Ca4YMg5 (space group P4/mmm, No. 123) | DFT (r2SCAN) | nearest neighbours (Y–Mg): 3.32 Å | nearest neighbours (Ca–Mg): 3.43 Å